{"formula": "amorphous phase of InGaZnO4 (270 K/ps quench)", "case": "O atom (bonded to 1 In, 1 Ga and 1 Zn; 4.00 Å from the defect) at interstitial H (charge -1; as a hydroxyl; nearest metals Zn at 2.5 Å, In at 2.7 Å, Ga at 2.9 Å, In at 3.0 Å and In at 3.0 Å)", "xc": "r²SCAN", "remark": "such values missed their lab check; a learned potential made the glass; it may ionize in a larger cell; metals trap two of the electrons, and in HSE06 such forms are almost never as stable as charge +1", "¹⁷O C_Q [MHz]": 5.40, "electric field gradient asymmetry parameter": 0.62}